{"compound": "the aqueous equilibrium [Sb(OH)6]⁻ + C6H8O7 ⇌ [Sb(C6H5O7)(OH)3]⁻ + 3 H2O", "system": "ligand, in any protonation state: citrate", "method": "r2SCAN-D4/SMD//B3LYP-D4 with 12 explicit outer waters", "remark": "not checked against measurements, and ωB97M-V/SMD's mean absolute error on binding constants is 2.5 log units", "log10 of the equilibrium constant at 25 °C": 5.7}
{"compound": "aqueous reaction [Ge(HPO4)(OH)3]⁻ + H3PO4 → [Ge(H2PO4)2(OH)3]⁻", "system": "ligand, in any protonation state: phosphate", "method": "LC-ωPBE-D3(BJ)/SMD//B3LYP-D4 with no outer waters", "remark": "not checked against measurements, and ωB97M-V/SMD's mean absolute error on binding constants is 9.3 log units", "log10 of the equilibrium constant at 25 °C": 2.7}